{"formula": "CO2", "sg": "P3221", "case": "at 4 GPa", "experiment": "CO2 (dry ice, Pa-3) at ambient pressure: density = 1560 kg/m³, or 1.56 g/cm³", "xc": "PBEsol", "density [g/cm³]": 3.466, "mean distance to the nearest neighbour [Å]": 1.389, "shortest distance from C to another atom [Å]": 1.389}
{"formula": "dipotassium trisulfide", "sg": "Cmc2_1, no. 36", "xc": "HSEsol", "theoretical smallest direct gap [eV]": 2.418}